formula  space group  functional  remark  result
PbGe2Cl6  C2/m  DFT-PBEsol  doubtful  reciprocal of the direction-averaged inverse hole effective mass 4.171 m₀
NaAu2Cl3  I4/mmm  MS0  doubtful: it relaxed to a cell whose proportions differ from the given one's by over 8%  reciprocal of the direction-averaged inverse hole effective mass 0.958 m₀
SrZrAs2O8  C2/m  DFT-HSE06  doubtful  reciprocal of the direction-averaged inverse hole effective mass 4.842 m₀
RbAgS  P4/nmm  DFT-r2SCAN  doubtful  reciprocal of the direction-averaged inverse hole effective mass 0.978 m₀
AlGaSe5  I-4  DFT-r2SCAN  doubtful  reciprocal of the direction-averaged inverse hole effective mass 0.721 m₀
SrInAlTeSe3  Aem2  DFT-r2SCAN  doubtful  reciprocal of the direction-averaged inverse hole effective mass 0.836 m₀
YInO2S  P4mm  DFT (LDA)  doubtful  reciprocal of the direction-averaged inverse hole effective mass 0.665 m₀
Cu2HgSiS4  I-42m  DFT (LDA)  -  reciprocal of the direction-averaged inverse hole effective mass 0.344 m₀; GH 32.19 GPa; Hill Young's modulus EH 86.71 GPa; elastic modulus C11 123.2 GPa; elastic modulus C12 84.37 GPa
Ba3NF3  P21/m  DFT-r2SCAN  doubtful  reciprocal of the direction-averaged inverse hole effective mass 3.060 m₀
AgCdVSO3  P1  TASK  -  reciprocal of the direction-averaged inverse hole effective mass 1.609 m₀
O3-NaCoO2  R-3m  DFT (LDA)  -  reciprocal of the direction-averaged inverse hole effective mass 4.193 m₀
LuHBr2  P63/mmc  DFT (LDA)  -  reciprocal of the direction-averaged inverse hole effective mass 0.927 m₀
Fr2Cs3RbH6  Cm  r²SCAN+D3(BJ)-ATM+SOC  doubtful  reciprocal of the direction-averaged inverse hole effective mass 0.726 m₀
Si3Ge11  R3m  DFT-PBEsol  -  reciprocal of the direction-averaged inverse hole effective mass 0.069 m₀; GH 52.57 GPa; Hill Young's modulus EH 127.3 GPa; elastic modulus C11 150.9 GPa; elastic modulus C12 39.04 GPa
NaScCuAgCl6  R3  r²SCAN+rVV10  doubtful  reciprocal of the direction-averaged inverse hole effective mass 3.995 m₀
MgPtO3  Cmcm  GAM  -  reciprocal of the direction-averaged inverse hole effective mass 2.281 m₀
ScAsO4  P2/c  DFT-PBEsol  doubtful  reciprocal of the direction-averaged inverse hole effective mass 2.694 m₀
Mg2CdZnO4  Cm  DFT-r2SCAN  -  reciprocal of the direction-averaged inverse hole effective mass 1.004 m₀
Pb4SnSTe4  R3m  TASK  -  reciprocal of the direction-averaged inverse hole effective mass 0.146 m₀
Rb2SiF2Cl4  C2/m  DFT-PBEsol  doubtful  reciprocal of the direction-averaged inverse hole effective mass 1.562 m₀
Gd2Si2O7  C2/m  PBEsol+U  doubtful  reciprocal of the direction-averaged inverse hole effective mass 2.335 m₀
FrLaO2  P63/mmc  DFT-r2SCAN  doubtful  reciprocal of the direction-averaged inverse hole effective mass 1.249 m₀
SrGaInS4  P4/nbm  r²SCAN+D3(BJ)-ATM+SOC  -  reciprocal of the direction-averaged inverse hole effective mass 0.948 m₀
Al2GeSe  I-42d  DFT-PBEsol  -  reciprocal of the direction-averaged inverse hole effective mass 0.522 m₀; GH 30.83 GPa; Hill Young's modulus EH 78.99 GPa; elastic modulus C11 85.71 GPa; elastic modulus C12 48.73 GPa